According to HSE06 ΔSCF on r2SCAN+rVV10 geometries, a surface Hf atom (bonded to 6 O and H, and to C of the adsorbate; 1.8 Å below the adsorbate-free surface's top heavy atom) beside the adsorbed product of the step O-H* + Hf(MeCp)2Me(OMe) → O-Hf(MeCp)Me(OMe)* + MeCpH on OH-terminated m-HfO2(-111) (terminal OH: 2.3 nm⁻², bridging OH: 2.3 nm⁻²) (coverage 0.76 per nm²) (remark: its lab check passed, but had no case like this; the product may have lower forms; less sure for a transition metal in a compound) has a Hf 4f7/2 binding energy shift relative to the substrate peak of 0.15 eV. According to DFT (r2SCAN), an O atom (bonded to 2 Ga and 1 Zn; 3.80 Å from the defect) at interstitial H (charge +1; as a hydroxyl; nearest metals In at 2.6 Å, In at 2.7 Å, Ga at 2.9 Å, In at 3.0 Å and Ga at 3.1 Å) in amorphous InGaZnO_x (In/Ga/Zn molar ratio 3/1/2) (remark: not checked against measurements; a learned potential made the glass; without the cell's charged background, about 0.2 eV higher per unit of positive charge; with the core hole its sign may differ) has an O 1s XPS binding energy shift (initial-state approximation) referenced to the mean of all O sites in the defect-free film of 0.42 eV and an initial-state O 1s core-level binding energy shift relative to the same atom in the defect-free structure of 0.01 eV.